Computed values

crystal; system; functional; remark; net growth per cycle (GPC) of Mo at 300 °C [atoms/nm²]
Mo deposition on an Mo(110) substrate by thermal ALD with sequential exposures to Mo(CO)₆ and then H₂O₂; doses: 10 Pa for 2 s then 100 Pa for 10 s, with 5 s purges; a mean-field microkinetic model on r2SCAN+rVV10//rev-vdW-DF2 (worse than guessing on published processes); "this model missed its lab check; the model has no sink for the precursor's carbon, so any that stays limits growth; saturation is unsure, as dense layers rebuild the surface; unlimited, CVD-like growth from an endless supply of gas, with solid MoC favoured"; 2300